DFT results

At the DFT-PBEsol level, LaScInN3 in Imm2 shows a lowest zone-center optical phonon frequency (negative if imaginary) of 98.95 cm^-1.

According to MACE-MPA-0 (machine-learned potential), Ru2CoNi in R-3m has a lowest zone-center optical phonon frequency (negative if imaginary) of 89.76 cm^-1.

At the PET-MAD-S 1.6 (machine-learned potential) level, Sr3GeSe4 in Pm-3m shows a lowest zone-center optical phonon frequency (negative if imaginary) of -151.5 cm^-1.

At the PBE+D3(BJ) level, a two-dimensional structure of GaTe (isotropic in-plane strain of +1.5%) shows a lowest zone-center optical phonon frequency (negative if imaginary) of 40.91 cm^-1.

At the DFT-PBE level, columbite TiO2 shows a lowest zone-center optical phonon frequency (negative if imaginary) of 132.1 cm^-1, an orientationally averaged electronic relative permittivity ε_r,∞ of 7.439 and a zero-frequency electronic refractive index (directional average) of 2.728. Measurements on TiO2 (anatase, I41/amd) find a refractive index of 2.55 (in air). Measurements on TiO2 (rutile, P42/mnm) find an electronic permittivity of 7.37 (weighted mean over directions).

At the rigid-ion Morse (force field) level, Mg3ZnO4 in Pm-3m (-1% biaxial strain in the (001) plane) shows a lowest zone-center optical phonon frequency (negative if imaginary) of 177.4 cm^-1.

According to DFT-r2SCAN, RbPb2PBr2 in P-6m2 has a lowest zone-center optical phonon frequency (negative if imaginary) of 34.53 cm^-1.

At the PET-MAD-S 1.6 (machine-learned potential) level, Y4As2Te3 in P-43m shows a lowest zone-center optical phonon frequency (negative if imaginary) of 25.36 cm^-1.